The Y(Hf) defect (10-fold site) in Hf-Pt-Ga compound Hf2PtGa2 [C2/m] (1 in 12) was studied in r2SCAN, where its mean density of states in a window of roughly ±0.4 eV centred on EF equals 0.562 states/eV per atom. Within LDA, ScAlGe (scandium aluminum germanide) [P4/nmm] is found to have a mean density of states in a window of roughly ±0.4 eV centred on EF of 0.517 states/eV per atom. Pt5GaP (platinum gallium phosphide) [P4/mmm] was studied in HSE06, where its mean density of states in a window of roughly ±0.4 eV centred on EF equals 0.129 states/eV per atom. Within PBEsol, the Y-Au-Ag-Ga compound YAuAgGa [Imm2] is found to have a mean density of states in a window of roughly ±0.4 eV centred on EF of 0.363 states/eV per atom.